Simulation summary

| Compound | Symmetry | System | Method | Remark | Result |
|---|---|---|---|---|---|
| magnesium aluminum oxide (MgAl2O4) | I41/amd, No. 141 | Se dopant on a Mg site (SeMg), 1 in every 4 substituted | PBE0-1/3 | - | calculated widest gap near the Fermi level 4.967 eV; calculated gap between filled and empty levels 4.967 eV |
| Sr5S4Se | C2/m, No. 12 | - | HSE06 | - | volume 28.1 Å³/atom |
| Sc2AsO | R-3m, No. 166 | Ge dopant on an As site (GeAs), 1 in every 7 substituted | HSE06 | - | density of states within about 0.4 eV of the Fermi level 0.307 states/eV per atom |
| intermetallic Ta15Nb | Cmmm, No. 65 | - | r²SCAN+SOC | - | density of states within about 0.4 eV of the Fermi level 1.323 states/eV per atom |
| barium palladium zinc arsenide (Ba2Pd4ZnAs3) | P-4m2, No. 115 | Cu dopant on a Pd site (CuPd) (site 2 of 3), 1 in every 16 substituted | PBEsol | - | density of states within about 0.4 eV of the Fermi level 0.475 states/eV per atom |
| CaCdOS | Pmm2 | - | HSE06 | - | mean distance from Cd to its nearest neighbour 2.262 Å |
| InAl3AsSb3 | Cm | (010) surface, 8.7 Å film | PBEsol | - | ionization energy 4.96 eV |
| W5TaMo3 | Imm2 | - | OFR2 | doubtful: it includes the strain energy of another functional's geometry | energy of mixing from W5Mo4 and W5Ta4 in the I4/mmm structure -36.53 meV/atom |
| lanthanum niobium oxide (LaNb2O6) | C2/m, No. 12 | (110) face, film thickness 11.0 Å | HSE06 | - | density of states within about 0.2 eV of the Fermi level 0.187 states/eV per atom |
| intermetallic Zr6IrCu5(010) surface | Cmmm, No. 65 | film thickness 13.6 Å | PBEsol | doubtful: the cells may differ in a second way, such as a distortion that only some of them made, so their differences needn't come from the stated change | surface energy 1.79 J/m2 |
| Ge8SnSi | Cm, No. 8 | - | PET-MAD-S 1.6 (machine-learned potential) | - | longitudinal speed of sound in a polycrystal 4.630 km/s; transverse speed of sound in a polycrystal 2.671 km/s; elastic Debye temperature 307.1 K |
| intermetallic WMo6 | I4/mmm, No. 139 | - | optB88-vdW | - | density of states within about 0.2 eV of the Fermi level 0.627 states/eV per atom |